First-principles data

1. wet-chemical oxidation by aqueous HO2⁻ of the Ge-H bond in GeF3-H, stepwise oxidation mechanism, 3 additional explicit waters, etchant concentration 1 mol/L: ωB97M-V/SMD//B3LYP-D4 (remark: this method missed its lab check; probably too high, as this functional overestimates saddles with a long O-O bond) electronic energy of the fifth transition state relative to the separated reactants (H-O forms, Ge-H breaks and O-O breaks) -32.7 kJ/mol
2. Si–O bond-breaking reaction of the SiO2 model cluster SiF3-OSi(OH)3 with HO2⁻ (O–O bond retained) in water, 3 additional explicit water molecules, 1 M etchant, associative mechanism: ωB97M-V/SMD//B3LYP-D4 (remark: this method missed its lab check; the vibrations don't confirm a saddle) electronic energy of the fifth transition state relative to the separated reactants (H transfer) -106.9 kJ/mol